Simulation summary

Task: estimate the rev-vdW-DF2//r2SCAN+rVV10 result for the reaction Si-H* + Al2Me6 → Si-Al2Me5* + CH4 (ligand exchange on a hydrogen-ended surface) on Si(100)-(2×1):H (one H per dimer atom) (1.18 nm² supercell) (remark: not checked against measurements).
Answer: barrier height ΔE‡ referenced to the adsorbed reactant state 1.56 eV, energy of the transition state with respect to the infinitely separated reactants 1.04 eV, reverse barrier from the adsorbed products 2.10 eV and effective barrier with desorption included (largest climb from any state to a later one along the reaction path) 1.56 eV